First-principles data

| formula | space group | case | method | result |
|---|---|---|---|---|
| trigonal Cd4Pb2Se5Te | #156 | at 0.5 GPa | r2SCAN meta-GGA | mass per unit volume 5.868 g/cm^3; mean nearest-neighbour (NN) spacing 2.733 Å; mean bond length between the Pb site and its 4 nearest neighbours 2.966 Å |
| rock-salt ZnSe | - | +3% biaxial strain in the (001) plane, other dimensions held | r2SCAN meta-GGA | lowest ω_opt(Γ) (< 0 if imaginary) -78.50 cm-1 |
| tetragonal Sr2Ag2SiGe | #99 | - | PET-MAD-S 1.6 (machine-learned potential) | stiffness matrix element C44 31.41 GPa; ν_H 0.270; polycrystalline longitudinal sound velocity 3.889 km/s; v_t (polycrystal) 2.184 km/s; Debye temperature from elastic wave velocities 248.4 K |
| RbScHgBr6 | P312 | - | r2SCAN meta-GGA | lattice parameter a 7.121 Å; cell length c 7.568 Å; mass per unit volume 4.049 g/cm^3; mean nearest-neighbour (NN) spacing 2.770 Å |
| Ga4P2AsSb | P-4m2 | - | r2SCAN meta-GGA | K_0 73 GPa |
| hexagonal SnGe | #187 | - | HSE06 hybrid DFT | mean density of states in a window of roughly ±0.2 eV centred on E_F 0.011 states/eV per atom |
| hexagonal Ga2S3 | - | +2% biaxial strain in the (0001) plane, other dimensions held | DFT (PBEsol) | strain energy E_s 3.575 meV atom⁻¹; average in-plane normal stress (+ tensile, − compressive) 1.254 GPa |
| BaSrF2 | R-3m | -1.5% biaxial strain in the (0001) plane | r2SCAN+SOC | mean density of states in a window of roughly ±0.2 eV centred on E_F 0.258 states/eV per atom; average band velocity magnitude at E_F 2.667 10⁵ m/s; strain energy E_s 2.955 meV atom⁻¹; average in-plane normal stress (+ tensile, − compressive) -1.134 GPa |
| monoclinic LaPbS2Cl | #11 | - | r2SCAN meta-GGA | E_f -1.81 eV/atom |
| monoclinic Co2NiSi3P6 | #5 | at 8 GPa | DFT-LDA | volume 14.9 Å^3/atom |
| orthorhombic Ba2Zn2Al | #71 | - | DFT (PBEsol) | K_0 30 GPa |
| tetragonal CaGa2SiN4 | #121 | - | HSE03 | computed energy gap 2.89 eV |
| monoclinic Cu2CdSnS2Se2 | #5 | -0.75% biaxial strain in the (001) plane | DFT-LDA | strain energy E_s 0.697 meV atom⁻¹; average in-plane normal stress (+ tensile, − compressive) -0.685 GPa |
| rhombohedral Ti6VMoC4 | #160 | - | SevenNet-l3i5 (machine-learned potential) | modulus of rigidity (Hill average) 70.39 GPa; VRH-averaged elastic modulus E 186.5 GPa; stiffness matrix element C11 288.7 GPa; stiffness matrix element C12 138.2 GPa; stiffness matrix element C13 117.8 GPa; stiffness matrix element C33 273.8 GPa |
| monoclinic NaCrTiS4 | #8 | - | HSE06 hybrid DFT | maximum atom-resolved spin moment 2.924 Bohr magnetons |
| tetragonal Ti2Pd3Ag | #99 | on the lattice of Hf2Pd3Ag | r2SCAN meta-GGA | mean nearest-neighbour (NN) spacing 2.750 Å; mean bond length between the Ti site and its 10 nearest neighbours 2.838 Å |